trimethylchlorosilane adsorbed on clean Cu2O(111), coverage 0.81 × 10¹⁴ cm⁻², molecular state / r2SCAN+rVV10 (remark: at best metastable, as a reacted form is lower in r2SCAN+rVV10) / net Bader charge on the adsorbate: 0.07 e / vacuum level shift on adsorption: -1.06 eV